Calculated properties

crystal; space group; system; theory; 5 nm particle formation energy from slabs optimized with a machine learning potential rather than DFT [eV/atom]
hexagonal Mg5Hg3; P63/mcm, hexagonal; face: (0 0 1); r2SCAN, with faces that a learned potential relaxed and DFT didn't; -0.086
trigonal Sr5Ta4O15; P-3c1, trigonal; -; r2SCAN, with faces that a learned potential relaxed and DFT didn't; -3.198
orthorhombic copper metagermanate; -; -; r2SCAN+rVV10, with faces that a learned potential relaxed and DFT didn't; -1.329
cubic Ni6Sn2C; Fm-3m, cubic; face: (1 0 0); PBEsol, with faces that a learned potential relaxed and DFT didn't; -0.013
tetragonal HgZnSi2As4; I-42m, tetragonal; face: (0 0 1); r2SCAN+rVV10, with faces that a learned potential relaxed and DFT didn't; 0.046
tetragonal Ta3W2In; P4/nmm, tetragonal; -; r2SCAN, with faces that a learned potential relaxed and DFT didn't; 0.254
orthorhombic Gd2S3 (gadolinium(III) sulfide); Pnma, orthorhombic; -; r2SCAN, with faces that a learned potential relaxed and DFT didn't; -2.187
cubic La3Cu3As4; I-43d, cubic; -; r2SCAN+rVV10, with faces that a learned potential relaxed and DFT didn't; -0.855
orthorhombic K3PO4 (potassium orthophosphate); Pnma, orthorhombic; -; r2SCAN, with faces that a learned potential relaxed and DFT didn't; -2.332
tetragonal NaY2TiO5Cl; P4/nmm, tetragonal; -; r2SCAN+rVV10, with faces that a learned potential relaxed and DFT didn't; -3.279
orthorhombic Hf3Sn2S8; Pbam, orthorhombic; -; r2SCAN+rVV10, with faces that a learned potential relaxed and DFT didn't; -1.324
tetragonal Na2BaCrO5; I4/mcm, tetragonal; face: (0 0 1); r2SCAN, with faces that a learned potential relaxed and DFT didn't; -2.118